Simulation summary

| compound | symmetry | system | theory | result |
|---|---|---|---|---|
| Cu2O10P2U | C2/m, No. 12 | +1% isotropic strain within the (010) plane | HSE03 | net magnetization 0.0 μB/atom |
| W2MnPtNi2 | P4mm | +0.8% biaxial strain in the (100) plane | PBEsol | theoretical band gap 0.0 eV |